Within SevenNet-l3i5 (machine-learned potential), the point defect Sr<sub>La</sub> in La<sub>3</sub>Pt<sub>2</sub>CuIn<sub>3</sub> intermetallic [P31m] (on 1 of 9 sublattice sites) is found to have a ΔE<sub>sub</sub> of 0.6 eV.
Within DFT (PBEsol), the point defect Li<sub>Ni</sub> in iron nickel boride (Fe<sub>2</sub>NiB<sub>2</sub>) [P4/mbm] (on 1 of 8 sublattice sites) is found to have a ΔE<sub>sub</sub> of 0.4 eV.
Within DFT (PBEsol), the point defect Se<sub>Pb</sub> in galena (PbS) [Fm-3m] (on 1 of 16 sublattice sites) (remark: doubtful) is found to have a ΔE<sub>sub</sub> of 2.7 eV.
Within r²SCAN+rVV10, the point defect As<sub>Ti</sub> in tetragonal TiPbO<sub>3</sub> (on 1 of 8 sublattice sites) is found to have a ΔE<sub>sub</sub> of 7.5 eV.
The point defect Sb<sub>Y</sub> in 2H-CuYO<sub>2</sub> (on 1 of 8 sublattice sites) was studied in HSE06 hybrid DFT, where its ΔE<sub>sub</sub> equals 7.3 eV.
The point defect Sn<sub>Zr</sub> (site 1 of 2) in barium strontium zirconium oxide (BaSr<sub>3</sub>Zr<sub>4</sub>O<sub>12</sub>) [Pm] (on 1 of 8 sublattice sites) was studied in DFT (PBEsol), where its ΔE<sub>sub</sub> equals 5.1 eV.
The point defect Mo<sub>Nb</sub> in NbMnFeAl intermetallic [F-43m] (on 1 of 8 sublattice sites) was studied in r²SCAN+rVV10 (remark: doubtful), where its ΔE<sub>sub</sub> equals 0.6 eV.
The point defect Se<sub>O</sub> in barium copper oxide (BaCuO<sub>2</sub>) [P4/mmm] (on 1 of 16 sublattice sites) was studied in BEEF-vdW (remark: doubtful: it includes the strain energy of another functional's geometry), where its ΔE<sub>sub</sub> equals 3.0 eV.
Within SevenNet-0 (machine-learned potential), the point defect Cd<sub>Y</sub> in yttrium boride (YB<sub>6</sub>) [Pm-3m] (on 1 of 8 sublattice sites) is found to have a ΔE<sub>sub</sub> of 4.5 eV.
Within GAM, the point defect Ga<sub>In</sub> (next to 4 P) in Al<sub>3</sub>In<sub>3</sub>P<sub>5</sub>Sb [Pm] (on 1 of 6 sublattice sites) (remark: doubtful: it includes the strain energy of another functional's geometry) is found to have a ΔE<sub>sub</sub> of -0.4 eV.
The point defect Mn<sub>V</sub> in Cu3Au-type Pt<sub>3</sub>V (on 1 of 8 sublattice sites) was studied in DFT (PBEsol), where its ΔE<sub>sub</sub> equals 0.1 eV.
Within r2SCAN meta-GGA, the point defect N<sub>O</sub> (site 1 of 9) in titanium oxide (TiO) [Pm] (on 1 of 18 sublattice sites) is found to have a ΔE<sub>sub</sub> of 1.8 eV.
Cu substituting for Ge (next to 1 S and 5 Te) in Ge6SSeTe4 [Pm] (1 in 24) was studied in HSE06 hybrid DFT (remark: doubtful: this method may have relaxed the cell to another structure than the given one), where its ΔE<sub>sub</sub> equals 0.0 eV.
Within AM05, the point defect Fe<sub>Pt</sub> in Cr3Si-type PtV<sub>3</sub> (on 1 of 8 sublattice sites) (remark: doubtful: it includes the strain energy of another functional's geometry) is found to have a ΔE<sub>sub</sub> of 0.8 eV.
Within r2SCAN meta-GGA, the point defect In<sub>Al</sub> in Au<sub>7</sub>Al<sub>3</sub> intermetallic [P6<sub>3</sub>mc] (on 1 of 12 sublattice sites) is found to have a ΔE<sub>sub</sub> of 0.5 eV.
Within rMS-RPBEl, the point defect Ba<sub>Ca</sub> in cubic CaSiO<sub>3</sub> perovskite [Pm-3m] (on 1 of 8 sublattice sites) (remark: doubtful: it includes the strain energy of another functional's geometry) is found to have a ΔE<sub>sub</sub> of 1.9 eV.